## a shorted capacitor of wurtzite Al0.67Sc0.33N (0001) between N-ended HfN(111) electrodes, 8 cation planes thick, ordered alloy with zigzag chains of the rarer cation, rock-salt HfN strained to fit the film, abrupt single-domain model, at the interface that the polarization points toward
r2SCAN+rVV10 results
remark: not checked against measurements; an electrode reconstructed
number of contacts per unit area between film Al and electrode N atoms: 7.2 per nm²
minimum Al(film)–N(electrode) interatomic distance d_min: 1.91 Å
mean contact distance between the film's aluminum and the electrode's nitrogen atoms: 1.92 Å
number of contacts per unit area between film Sc and electrode N atoms: 3.6 per nm²
minimum Sc(film)–N(electrode) interatomic distance d_min: 2.13 Å
mean contact distance between the film's scandium and the electrode's nitrogen atoms: 2.13 Å